PET-OMat-S (machine-learned potential) gives InGeTe3 (P21/m) a mean atomic volume of 32.4 Å3/atom.
PET-OMAD-S (machine-learned potential) gives Cu3Nb5 (P4/mmm) a G_VRH of 33.19 GPa, an aggregate Young's modulus Y (VRH) of 93.30 GPa, a C11 of 248.3 GPa, a C12 of 127.1 GPa, a C13 of 116.8 GPa and a C33 of 263.1 GPa.
GFN1-xTB (tight binding) predicts that Ti4HfN5 (Immm) has a mean atomic volume of 9.3 Å3/atom.
SCAN gives Al2Ga2BAs5 (R3m) a calculated band gap Eg of 0.38 eV.
PET-OMAD-S (machine-learned potential) gives alpha-magnesium pyrovanadate (-3% uniaxial strain along [010], other dimensions held) a strain-induced change in total energy of 5.731 meV atom⁻¹ and a σ_uniaxial (tensile > 0) of -5.354 GPa.
r²SCAN predicts that WTaSiGe3 (C2) has a mean distance d_avg of the 14 nearest atoms from the Ta site of 2.929 angstrom.
r²SCAN predicts that Tl5Br4I (C2/m) (+1.5% biaxial strain in the (001) plane) has an a-axis length of 16.04 angstrom, a lattice constant b of 4.855 angstrom, a c-axis length of 11.40 angstrom, a ρ_calc of 6.278 g cm⁻³, an average nearest-neighbor distance of 3.353 angstrom and a shortest bond length from Tl to its first coordination sphere of 3.318 angstrom.
HSE06+D3 predicts that C20H16 (P-1) (remark: doubtful) has a harmonic average of the effective mass of holes over crystal directions of 3.261 mₑ.
TASK gives Fe2CaSrO4 (I4/mmm) a magnetic moment per atom of 0.97 Bohr magnetons per atom.
HSE gives Al4SnRhSc (P4/mmm) (on the lattice of ScRhGaAl4) a C33 of 257.5 GPa, a C44 of 49.93 GPa, a Poisson's ratio νH in the Hill approximation of 0.288, a longitudinal sound velocity vl (polycrystalline) of 6.490 km/s, a polycrystalline shear wave velocity of 3.538 km/s and a Debye temperature from elastic constants of 459.2 K.
r2SCAN+D3(BJ) gives MoTiVS6 (P3m1) a ρ_calc of 3.960 g cm⁻³, an average nearest-neighbor distance of 2.393 angstrom, an a-axis length of 3.222 angstrom, a c-axis length of 18.06 angstrom and a mean distance d_avg of the 6 nearest atoms from the V site of 2.368 angstrom.
GGA-PBEsol predicts that Ir2MnZn5 (I4/mmm) has a density of states within about 0.2 eV of the Fermi energy of 0.481 states/eV per atom, a near-EF spin polarization of -36.35 % and a highest spin moment of any atom of 3.242 μ_B.
GGA-PBEsol predicts that Cu2La3 (I4/mmm) has a C33 of 48.69 GPa, a C44 of 25.52 GPa, a Poisson's ratio νH in the Hill approximation of 0.279, a longitudinal sound velocity vl (polycrystalline) of 3.091 km/s, a polycrystalline shear wave velocity of 1.710 km/s and a Debye temperature from elastic constants of 194.1 K.
WC predicts that CdLiLaAs2 (P3m1) (+0.75% biaxial strain in the (0001) plane) has a calculated band gap Eg of 0.85 eV.
GGA-PBEsol predicts that Au3AgPd4V4 (C2) (+0.5% biaxial strain in the (001) plane) (remark: doubtful) has a magnetic moment per atom of 0.01 Bohr magnetons per atom.
r2SCAN+rVV10 predicts that C12H8N2Te4 (P-1) (+2% biaxial strain in the (001) plane) has a calculated band gap Eg of 0.00 eV.
GGA-PBEsol predicts that AgLa4S7 (C2/m) (+2.4% biaxial strain in the (010) plane) has a mean atomic volume of 24.8 Å3/atom.
GGA-PBEsol predicts that Sr4Al6O12Te (I-43m) (remark: doubtful) has a harmonic average of the effective mass of holes over crystal directions of 4.188 mₑ.
r²SCAN predicts that CuNi7Sn8 (P-3m1) has a mean atomic volume of 17.2 Å3/atom.
GGA-PBEsol gives MgMnRu4Ga2 (P4/mmm) (at 5 GPa) a mean atomic volume of 13.1 Å3/atom.
DSH+SOC gives C10H10F6IN2P (C2/m) a calculated band gap Eg of 6.84 eV.
r²SCAN gives GaCrInF6 (C2) (remark: doubtful: two programs disagree under PBEsol) an electron band mass of 1.85 mₑ.
GGA-PBEsol predicts that CoIrFe4Si2 (P-4m2) (remark: doubtful) has a MCA energy (positive for easy-axis anisotropy) of -0.035 meV atom⁻¹ and a uniaxial magnetocrystalline anisotropy constant Ku (positive for easy axis) of -0.499 MJ/m³.
PBEsol+DMFT gives V3Ta4 (P6/mmm) a largest screened d-shell local moment in the paramagnetic phase of 0.196 μ_B, a maximum short-time (τ = 0) d-shell moment of 1.861 μ_B and a quasiparticle mass renormalization of 1.131.